Mo1 O6 Te1 (R-3, #148), Co_Mo defect, in equilibrium with the host's decomposition products / r²SCAN with HSE06 band edges (remark: further charges may be stable) / formation energy with the Fermi level at midgap: 4.10 eV